Simulation summary

Calculations on ordered In₀.₆Al₀.₄Sb₀.₄As₀.₆ (R3m, No. 160) with PET-MAD-S 1.6 (machine-learned potential) yield a V/N of 28.7 Å^3/atom. With PBEsol+D3(BJ), we obtain for ordered Cd₀.₈Hg₀.₂S₀.₆Te₀.₄ (R3m, No. 160) a V/N of 27.9 Å^3/atom.